Simulation summary

crystal  symmetry  system  theory  lattice constant a [Å]  lattice constant b [Å]  lattice constant c [Å]  density [g/cm³]  mean distance to the nearest neighbour [Å]  shortest distance from Pd to its first shell of neighbours [Å]
intermetallic PdNi₃Ag₂Sn₂  Pm  +0.75% biaxial strain in the (010) plane  GGA-PBE  4.721  4.442  5.991  9.721  2.689  2.719